Calculated properties

Compound, Symmetry, Case, Method, Remark, Net spin moment of the cell [μB], Largest spin moment on one atom [μB]
LiCa3MgB3N6, R-3m, "C on the N site (C_N), site fraction 1/12", DFT (PBEsol), -, 1, 0.172
GaAl5N6, R3, "Ge substituting for Ga, 1 in 4", DFT (LDA), -, 0.926, 0.207
Mg3CdH5F3, Amm2, "neutral H vacancy (site 2 of 2), 24-atom cell", DFT (PBEsol), -, 1, 0.033
2H-silicon carbide, P6_3mc, "neutral Si vacancy (V_Si), 48-atom supercell", DFT (PBE), -, 2, 0.243
In2Ga2PAs3, R3m, "neutral As vacancy (next to 4 Ga), 32-atom cell", DFT (r2SCAN), doubtful, 0.330, 0.034
SnSi3O8, Immm, "Ag on the Si site (Ag_Si) (6-fold site), site fraction 1/12", DFT (PBE), -, 1, 0.381
GaAlN2, P3m1, "Pb substituting for Ga (site 1 of 2), 1 in 8", AM05, doubtful, 0.123, 0.026
SnSi4C5, Cm, "neutral Si vacancy (site 4 of 4), 30-atom cell", PBE+D3, -, 2.011, 0.628
HfZrS2TeSe, Pm, "Cl on the S site (Cl_S) (site 4 of 4), site fraction 1/8", DFT (LDA), doubtful, 0.266, 0.062
barium calcium tungstate, I4/m, "neutral Ba vacancy (V_Ba), 30-atom supercell", DFT (r2SCAN), -, 2, 0.520
SrCa2MgPb2, Pmn21, "Ga substituting for Pb (7-fold site), 25% Ga", DFT (PBE), doubtful, 0.338, 0.048
MgZnO2, P3m1, "neutral Zn vacancy (V_Zn), 36-atom supercell", DFT (PBEsol), -, 2, 0.231
zincblende zinc sulfide, -, "neutral Zn vacancy (V_Zn), 32-atom supercell", DFT (PBE), "doubtful: the moment doesn't fit the electron count, so bands are partly filled on this k-mesh", 0.860, 0.134
KAlGeO4, P31c, "Bi on the Ge site (Bi_Ge), site fraction 1/6", DFT (PBEsol), -, 1, 0.208
NaLiCr2O4, P-1, "Pb on the Cr site (Pb_Cr), site fraction 1/8", revPBE, -, 2, 2.704
alpha-Ga2O3, R-3c, "Cd substituting for Ga, 25% Cd", DFT (PBE), -, 1, 0.163
W2Mo2S5Se3, P3m1, "neutral W vacancy (V_W) (site 1 of 2), 36-atom supercell", r2SCAN+D3(BJ), "doubtful: the moment doesn't fit the electron count, so bands are partly filled on this k-mesh", 0.901, 0.082
w-aluminum nitride, -, "Si on the N site (Si_N), site fraction 1/18", DFT (PBEsol), -, 1, 0.197
MgCdZn4O6, P1, "neutral F interstitial (F_i), 24-atom supercell", mBJ, -, 1, 0.161
alumina, R3m, "neutral Al vacancy (V_Al) (5-fold site), 35-atom supercell", r2SCAN+D3(BJ), -, 3, 0.520
SnSiC2, P-4m2, "neutral Si vacancy (V_Si), 32-atom supercell", DFT (LDA), -, 1.999, 0.198
Cs2YAgF6, Fm-3m, "Cd on the Ag site (Cd_Ag), site fraction 1/4", DFT (PBE), -, 1, 0.251
zirconium titanate, P2_1, "vanadium on the Ti site, site fraction 1/4", LAK, -, 1, 1.023
Al2TaNbO8, Pnc2, "neutral Al vacancy (V_Al) (site 2 of 2), 48-atom supercell", DFT (PBE), -, 3, 0.323